First-principles data

With HSE06-D3(BJ)//r²SCAN+rVV10, we obtain for the etch step (*Ge)3Ge(OCH3) + H2O(g) → (*Ge)2Ge(OCH3)(OH) + *GeH (H2O breaking the Ge-Ge back bond) on Ge(111) with a monolayer of H (one on each outermost Ge atom) (1.25 nm² cell) (remark: not checked against measurements) an E_ads = E(surface + reactant) − E(surface) − E(reactant) of -0.34 eV and an energy of the product state with respect to the non-interacting reactants of 0.90 eV.
With HSE06-D3(BJ)//r²SCAN+rVV10, we obtain for the reaction PH3(g) + Cl* → PH2* + HCl(g) (exchange with a surface group; the two bonds swap partners) at a surface Sn atom next to Ge on (2×1) phase of Cl-covered Ge(001) (2.56 nm² cell) (remark: not checked against measurements) an adsorption energy before reaction, E(adsorbed) − E(separated) of -0.32 eV, a net reaction energy including product desorption, from separated reactants to separated products of 0.07 eV, an E(adsorbed products) − E(separated reactants), before desorption of -0.02 eV and an energy required to desorb the gaseous product of 0.10 eV.
With HSE06-D3(BJ)//r²SCAN+rVV10, we obtain for the reaction Si2H6(g) → SiH3* + SiH3* (dissociative adsorption; SiH3 goes to the Ga atom and SiH3 to the P atom) at the two atoms of one dimer (bare Ga and bare P) on clean GaP(001)-2×4 with mixed dimers (2.36 nm² cell) (remark: not checked against measurements) an E(pre-reaction complex) − E(surface) − E(gas-phase reactant) of -0.57 eV and a reaction energy from separated reactants to product at the most stable site found of -1.45 eV.
With HSE06-D3(BJ)//r²SCAN+rVV10 with a ωB97M-V cluster correction, we obtain for the reaction N-H* + Ti(NMe2)4 → N-Ti(NMe2)3* + HNMe2 (first ligand exchange) on Si(100)-(2×1), with one NH2 and one H on each dimer, and every NH2 on the same side of the row (1.18 nm² cell) (remark: not checked against measurements) an E(pre-reaction complex) − E(surface) − E(gas-phase reactant) of -0.73 eV, a reaction energy after byproduct desorption, relative to the separated reactants of -0.65 eV, an energy of reaction with all products still adsorbed, relative to the isolated reactants of -0.71 eV and a ΔE_des (gaseous product) of 0.06 eV.
Calculations on the reaction O-Ga(NMe2)2* + H2O → O-Ga(NMe2)(OH)* + HNMe2 (co-reactant's ligand exchange; following O-H* + Ga(NMe2)3 → O-Ga(NMe2)2* + HNMe2; the grafted Ga is bonded to one O and one OH of the surface) on hydroxylated rutile SnO₂(110) with 4.7 terminal OH and 4.7 bridging OH per nm² (1.29 nm² cell) with rev-vdW-DF2//r²SCAN+rVV10 (remark: not checked against measurements; a structure isn't fully relaxed; charge probably enters the slab's conduction band, so it's sensitive to the k-mesh and method; other bonds change too; sensitive to the slab's thickness; the reference surface relaxed to a lower form; the starting surface has a lower form; the surface rearranged as it relaxed) yield an adsorption energy before reaction, E(adsorbed) − E(separated) of -0.21 eV.
With RPBE//r²SCAN+rVV10, we obtain for the reaction O-Sc(C5H5)2* + O3 → O-Sc(C5H5)(C5H5O3)* (oxidant's insertion; following O-H* + ScCp3 → O-Sc(C5H5)2* + CpH; the grafted Sc is bonded to one O and one OH of the surface) on α-cristobalite SiO2(101) with 4.9 single silanols per nm² (1.63 nm² cell) (remark: not checked against measurements) an adsorption energy before reaction, E(adsorbed) − E(separated) of -0.23 eV, an overall reaction energy, from the separated reactants to the product of -0.62 eV and a reaction energy ΔE, separated reactants → product, at the most favorable site found of -0.73 eV.
Calculations on the ligand transfer F* + CCl4 → Cl* + CFCl3, which hands Cl to the added Zr atom (originally bonded to 6 F) on β-ZrF4(100) with one added ZrF4 unit (1.54 nm² cell) with ωB97M-V//r²SCAN+rVV10 (remark: not checked against measurements) yield an E_ads of the reactant prior to reaction (more negative = stronger binding) of -0.38 eV, a reaction energy ΔE = E(separated products) − E(separated reactants) of 0.26 eV, an energy of the adsorbed products relative to the separated reactants, before desorption of -0.20 eV, an E_des(product) of 0.46 eV and a net reaction energy including product desorption, relative to the separated reactants, for the lowest-energy surface form found of 0.07 eV.
Calculations on the etch step (*Ge)2(*GeCl)SiCl + Cl(g) → (*Ge)2SiCl2 + *GeCl• (Cl• breaking the Si-Ge dimer bond, from the Si side) on Si0.5Ge0.5(100)-(2×1), with one Cl on each dimer atom (at a site where one Si atom starts bonded to Cl at 2.04, Ge at 2.38, Ge at 2.39, Ge at 2.46 Å, 1.22 nm² cell) with rev-vdW-DF2//r²SCAN+rVV10 (remark: not checked against measurements; one random arrangement of the alloy; without the halogen atom's spin-orbit coupling) yield an E_ads of the reactant prior to reaction (more negative = stronger binding) of -0.37 eV and a reaction energy ΔEr from the isolated reactants to the product of -1.88 eV.
With ωB97M-V//r²SCAN+rVV10, we obtain for the reaction O-H* + Sb(NMe2)3 → O-Sb(NMe2)2* + HNMe2 (first ligand exchange) on hydroxylated α-Al2O3(0001), with 15.3 bridging OH per nm² (1.37 nm² cell) (remark: not checked against measurements) an adsorption energy before reaction, E(adsorbed) − E(separated) of -0.95 eV, a net reaction energy including product desorption, from separated reactants to separated products of -1.01 eV, an overall reaction energy at the best site found, separated reactants to separated products of -1.15 eV and an E(adsorbed products) − E(separated reactants), before desorption of -0.53 eV.
With ωB97M-V//r²SCAN+rVV10, we obtain for the reaction InCH3(g) + H* → InH(CH3)* (insertion in a surface bond) at a surface N atom on H-covered (0001̄) surface of GaN (H on three top atoms in four, 1.05 nm² cell) (remark: not checked against measurements) an adsorption energy before reaction, E(adsorbed) − E(separated) of -1.23 eV and an overall reaction energy, from the separated reactants to the product of -0.92 eV.
With RPBE//r²SCAN+rVV10, we obtain for the reaction Al(CH3)3(g) → Al(CH3)2* + CH3* (dissociative adsorption; Al(CH3)2 goes to the Sb atom and CH3 to the Ga atom) at two bonded surface atoms (bare Ga and bare Sb) on GaSb(110) clean surface (1.58 nm² cell) (remark: not checked against measurements) an adsorption energy before reaction, E(adsorbed) − E(separated) of 0.28 eV and an overall reaction energy, from the separated reactants to the product of 0.11 eV.
With r²SCAN+rVV10, we obtain for the etch step CF4(g) → CF3 (on 1 O and 1 Zr) + F (on 2 Zr) (CF4 breaking its C-F bond) on bare (001)-oriented monoclinic ZrO₂ surface (1.07 nm² cell) (remark: not checked against measurements; the surface is metastable, as it has a lower form) an E_ads = E(surface + reactant) − E(surface) − E(reactant) of -0.37 eV and an energy of the product state with respect to the non-interacting reactants of -3.19 eV.